First-principles data

According to r2SCAN molecular dynamics, one impact of a neutral 15 eV Ar atom on Cl/Si(100)-(2×1) (two Cl per dimer, one on each atom) (incident along the normal, aimed at a point 0.1 Å from the middle of the widest gap between the top atoms, on a line that passes 1.90 Å from Si 1.2 Å below the top and 0.15 Å from Si 2.5 Å below the top, slab at 0 K, depths below the host's highest atom, negative above it) (remark: one trajectory, not a mean) has a depth of the projectile (at 533.4 fs) of -4.95 Å.
At the HSE06 on r2SCAN geometries level, a Zn atom (bonded to 4 O; 3.92 Å from the defect) at an O vacancy (charge +2; the missing O was bonded to 4 Zn; nearest metals Zn at 2.4 Å, Zn at 2.5 Å, Zn at 2.5 Å, Zn at 2.6 Å and Zn at 2.8 Å) in amorphous In-Zn oxide (In:Zn = 1:3) (remark: such values missed their lab check; a learned potential made the glass) shows a quadrupole coupling C_Q of ⁶⁷Zn of -17.8 MHz.
According to hybrid DFT (HSE06), a vacancy on the O sublattice (V_O) in α-quartz silicon(IV) oxide (charge +1, spin 1/2, about C1 symmetry, nucleus: O with 2 Si at 1.61 to 1.62 Å, 1.62 Å from the atom with the most spin, the 2nd highest in isotropic coupling's size of 3 such) (remark: this charge is never the stable one) has a principal ¹⁷O hyperfine value (smallest in size) of -80.4 MHz, a principal ¹⁷O hyperfine value (middle in size) of -81.4 MHz, a principal ¹⁷O hyperfine value (largest in size) of -102 MHz and a core-polarization part of the isotropic ¹⁷O hyperfine coupling of 3.77 MHz.
According to LAK on r2SCAN geometries, an O atom (neighbours Ga at 1.91 Å (which has 4 O), Zn at 1.91 Å (4 O), In at 2.05 Å (3 O); 2.42 Å from the defect) at an O vacancy holding one H (charge 0; as H on metal; the missing O was bonded to 3 In and 1 Ga; nearest metals Ga at 1.9 Å, In at 2.3 Å, In at 2.5 Å, In at 2.8 Å and In at 2.9 Å) in amorphous InGaZnO4 of low density (5.53 g/cm³) (remark: a learned potential made the glass; this form is never the stable one in HSE06) has a net s spin on the atom (in its PAW sphere) of 0.004 electrons and a net p spin on the atom (in its PAW sphere) of 0.071 electrons.
At the r2SCAN with spin–orbit coupling level, Rh2Si in Pnma, #62 (crystal structure from r2SCAN, cell edges b, a, c in order of increasing length) shows a ballistic conductance per area (across the (001) plane) of 0.541 ×10¹⁵ S/m², a ballistic conductance per area (across the (100) plane) of 0.475 ×10¹⁵ S/m², a ballistic conductance per area (across the (010) plane) of 0.464 ×10¹⁵ S/m², a ballistic conductance per area (across the (110) plane) of 0.470 ×10¹⁵ S/m², a ballistic conductance per area (across the (101) plane) of 0.508 ×10¹⁵ S/m² and a ballistic conductance per area (across the (011) plane) of 0.500 ×10¹⁵ S/m².
At the r2SCAN+rVV10//rev-vdW-DF2 level, the reaction Rh(CH3)Cl2* + H* → RhCl2* + CH4* on Al/Rh-terminated RhAl(110) (remark: this method puts whole depositions too far uphill) shows a reaction energy (each species adsorbed separately) of -0.40 eV.
At the r2SCAN+rVV10 level, non-polar orthorhombic (Pbcn) Hf0.25Zr0.75O2 with Ce on 3.12% of the cation sites (stress-free, one quasi-random Zr24Hf7CeO64 cell) shows a mean Bader charge of Ce of 2.43 e, a mean Bader charge of Zr of 2.70 e, a mean Bader charge of Hf of 2.74 e and a mean Bader charge of O of -1.35 e.
According to DFT (r2SCAN), an O atom (bonded to 3 In and 1 Ga at 1.85 to 2.36 Å) in a-In–Ga–Zn–O with cation ratio In:Ga:Zn = 3:1:2 (sample 3, generated by quenching, no defect introduced) (remark: such values missed their lab check; a learned potential made the glass) has a quadrupole coupling C_Q of ¹⁷O of -4.04 MHz and a field-gradient asymmetry η of 0.54.